AlN(0001) with 3/4 ML of F (1 ML = one per top-layer Al atom), surface F atom (bonded to Al; accepting an H bond from O; 0.1 Å below the adsorbate-free surface's top heavy atom) beside intact adsorbed acetylacetone (enol), coverage = 1.00/nm2 | r2SCAN ΔSCF on r2SCAN+rVV10 geometries (remark: its lab check passed, but had no case like this; the slab has an unscreened polarization field; the slab's own field lowers the top's lines by roughly 0.55 eV against the substrate's; a bond of the surface opens) | F 1s BE (vs. E_vac of the adsorbate-free surface, one-point calibration to experiment) 691.51 eV
GaN(10-10), with one F on each top Ga and one H on each top N, surface F atom (bonded to Si of the adsorbate; accepting an H bond from N; 0.7 Å above the adsorbate-free surface's top heavy atom) beside reacted SiMe3Cl (split into C3H9FSi (with F from the slab, with no bond to the surface) and Cl (on Ga)), coverage 1.01 per nm² | HSE06 ΔSCF on r2SCAN+rVV10 geometries (remark: its lab check passed, but had no case like this; other products may be lower) | F 1s BE (vs. E_vac of the adsorbate-free surface, one-point calibration to experiment) 691.73 eV